First-principles data

| crystal | symmetry | system | theory | calculated E_gap [eV] | expt. |
|---|---|---|---|---|---|
| tetragonal Pd4Cu5 | I4/mmm | (110) slab, thickness t = 11.3 Å | HSE | 0.00 | - |
| monoclinic PtV2Te6 | C2/m | 2D sheet, layer number N = 1 | GGA-PBEsol | 0.00 | - |
| orthorhombic YIrGe | Pnma | - | rev-vdW-DF2 | 0.00 | - |
| tetragonal cadmium monosulfide (CdS) | P42/mnm | - | HSE | 2.32 | CdS (wurtzite, zincblende): band gap = 2.42 eV (300 K, direct) |